Computed values

formula; space group; system; theory; remark; result
Cl-covered monoclinic HfO2(-111), 9.2 Cl atoms/nm²; -; reaction Hf* + 4 Cl* + 4 NH3(g) → Hf vacancy + Hf(NH2)4(g) + 4 HCl(g) at a top Hf atom (originally bonded to 4 O and 3 Cl), simulation cell with a 1.31 nm² cross-section parallel to the surface; RPBE//r2SCAN+rVV10; "r2SCAN+rVV10 missed its lab check on which materials etch; includes the strain of a crowded layer; may include a rearrangement of the surface"; energy of the overall reaction per atom removed 1.69 eV
α-quartz silicon dioxide; P3221; oxygen divacancy (V_{O}–V_{O}), μ_tot(q = +1) = 1 μB, μ_tot(q = 0) = 0 μB, q = 0 in a metastable atomic configuration; r2SCAN; "one charge is never the lowest (negative U); such barriers missed their lab check, and real ones can be far lower"; "ΔE_b for electron capture, q = +1 (classical, from potential energy curves along the configuration coordinate) 0.26 eV; non-radiative electron-capture barrier by Marcus theory, starting from charge state +1 0.19 eV; classical hole capture barrier at charge 0 from the configuration coordinate diagram 2.47 eV; E_b (Marcus), hole capture, q = 0 1.90 eV"